According to mBEEF, neutral B at an interstitial site (B_i) in Cu3Mg2Ge in R-3m (cell size N_atoms = 24) has a DOS near E_F (about ±0.4 eV) of 0.237 states/eV per atom.

According to HISS, a freestanding sheet of TiZr2S6 in C2/m (2L) has a theoretical band gap E_g of 1.86 eV.

According to r2SCAN meta-GGA, a freestanding sheet of Ni2AsSe2 in P63/mmc (2L) has a DOS near E_F (about ±0.2 eV) of 0.470 states/eV per atom.

According to HISS, a S-on-Se substitution (SSe) (site 1 of 7) in Zn2Cd5Se7 in Cm (substituted fraction x = 1/21) has a theoretical widest DOS gap near the Fermi level E_F of 2.024 eV and a theoretical occupied-unoccupied gap of 2.024 eV.